1. LuO4W in No. 13: r²SCAN+U density 9.93 g/cm³, energy above competing phases 9 meV/atom
2. W5Re2O22 in Cmc21: r²SCAN+U+rVV10 volume 13.5 Å³/atom
3. YScSiS in Cmcm: DFT-r2SCAN bulk modulus 101 GPa
4. Na2CaP2O7 (sodium calcium pyrophosphate) in No. 2: an optimally tuned hybrid calculated band gap 9.15 eV
5. CaZr3C2N2 in R-3m, (01-18) surface: DFT-r2SCAN work function 3.24 eV
6. In4SSe5 in No. 119: DFT-HSE06 calculated band gap 1.16 eV
7. Ba2Cd2HNd2 in No. 139: r²SCAN+rVV10 elongation of the equilibrium shape 1, flatness of the equilibrium shape 1.81, share of the equilibrium shape on its main form of face 44 %, mean surface energy of the equilibrium shape 0.62 J/m², formation energy of a 5 nm particle -0.142 eV per atom, sphericity of the equilibrium shape 0.86
8. Ba7Bi2Ru in No. 36: r²SCAN+rVV10 density 5.57 g/cm³, energy above competing phases 100 meV/atom, cohesive energy 3.25 eV/atom, states at Fermi level 0.32 per eV per atom
9. MgP2Si5 in No. 115: DFT-r2SCAN density 2.28 g/cm³, energy above competing phases 62 meV/atom, cohesive energy 4.18 eV/atom
10. HfNb3Se2 in No. 12: r²SCAN+rVV10 volume 19.2 Å³/atom
11. TiNF in Pmmn: DFT-HSE06 calculated least direct gap 1.73 eV
12. Cs5Nb12O32 in No. 12: DFT-r2SCAN volume 17.1 Å³/atom
13. Hf8P4SSi5 in No. 63: DFT-r2SCAN magnetic moment 0.00 μB/atom
14. (10-12) As5Ni2Rh2 surface in No. 187, nonmagnetic calculation: DFT-r2SCAN surface energy 0.90 J/m2
15. (001) Ba17Ge12KLi9Sc9Si6 surface in No. 25: r²SCAN+rVV10 surface energy 0.39 J/m2
16. CdNb2P2S2Ta in No. 187: DFT-r2SCAN bulk modulus 95 GPa
17. Zn4TeSe2S in I-42m: DFT-r2SCAN (remark: no self-trapped carrier was found) hole self-trapping energy 0.00 eV
18. Ca2MgPb2SnTe6 in No. 12, interstitial H atom (H_i): r²SCAN+rVV10, against HSE06's band edges defect's donor level, below the conduction-band bottom 0.71 eV, defect's acceptor level, above the valence-band top 0.35 eV, defect's deepest level, from the nearer band edge 0.35 eV, formation energy of interstitial H⁺ at the valence-band top 1.51 eV
19. AcF5Na2 in No. 63: PBE0 formation energy -3.52 eV/atom
20. Mg26Se27Si in No. 216: HSEsol volume 26.0 Å³/atom
21. Cu4Te2SeCl in I-42m: r²SCAN+rVV10 formation energy -0.22 eV/atom
22. Cu2O4Po in No. 88: r²SCAN+U+rVV10 volume 11.2 Å³/atom
23. (0001) ReV2 surface in No. 164: DFT-r2SCAN work function 3.74 eV
24. RuSbAs in P21/c: DFT-r2SCAN shear modulus 100 GPa, Young's modulus 242 GPa
25. SrTaO3 in Pnma: DFT-r2SCAN magnetic moment 0.00 μB/atom
26. F12GeV2 in No. 4: r²SCAN+U+rVV10 volume 11.9 Å³/atom
27. hexagonal Sb2Te: r²SCAN+D4 shear modulus 22 GPa, Young's modulus 54 GPa
28. LaO(NO3) (lanthanum oxynitrate) in No. 190: DFT-r2SCAN bulk modulus 80 GPa
29. (21-30) Ni2Si3Zr3 surface in No. 189, nonmagnetic calculation: DFT-r2SCAN surface energy 1.84 J/m2
30. AuRuTe4 in No. 10: r²SCAN+rVV10 density 8.50 g/cm³, energy above competing phases 67 meV/atom, cohesive energy 3.56 eV/atom, states at Fermi level 0.39 per eV per atom
31. Al7As7Ga6MoSb6Se in No. 1: r²SCAN+rVV10 formation energy -0.25 eV/atom
32. AgMg2Pd2 in No. 127: DFT-r2SCAN volume 16.8 Å³/atom